Calculated properties

Compound & Case & Theory & Remark & Bond dissociation energy at 0 K [eV] \\
\hline
the gas-phase dissociation IrCl(CO) → Ir(CO) + Cl & - & B2GP-PLYP-D3(BJ)//ωB97X-D3(BJ) & not checked against measurements & 3.26 \\
Fe(CO)$_2$(NO)$_2$(g) dissociating to Fe(CO)$_2$(NO)(g) and NO(g) & - & r2SCAN-D4//ωB97X-D3(BJ) & not checked against measurements & 2.56 \\
SnCl(OH)$_3$(g) dissociating to SnCl(OH)$_2$(g) and OH(g) & - & ωB97M-V//ωB97X-D3(BJ) & not checked against measurements & 3.68 \\
gas-phase dissociation Mo(NtBu)2Cl2 → Mo(NtBu)Cl2 + NtBu & - & B2GP-PLYP-D3(BJ)//ωB97X-D3(BJ) & not checked against measurements; the double hybrid and the other functionals disagree & 5.14 \\
ReO$_2$F$_3$ → ReOF$_3$ + O (gas phase) & - & B2GP-PLYP-D3(BJ)//ωB97X-D3(BJ) & not checked against measurements & 6.04 \\
gas-phase dissociation Si(OH)2(OMe)2 → Si(OH)(OMe)2 + OH & - & B2GP-PLYP-D3(BJ)//ωB97X-D3(BJ) & not checked against measurements & 5.83 \\
gas-phase dissociation SiMe3(CF3) → SiMe2(CF3) + CH3 & - & PBE0-D3(BJ)//ωB97X-D3(BJ) & not checked against measurements & 3.86 \\
the gas-phase dissociation Hmmp → CH3OCH2C(CH3)OH + CH3 & parent molecule: 1-methoxy-2-methyl-2-propanol & B2GP-PLYP-D3(BJ)//ωB97X-D3(BJ) & not checked against measurements & 3.52 \\